{"formula": "AlBS3", "sg": "Cc", "xc": "r²SCAN", "bulk elastic modulus [GPa]": 53}
{"formula": "ZnCoAlO4", "sg": "P4122", "xc": "r²SCAN+U", "bulk elastic modulus [GPa]": 220}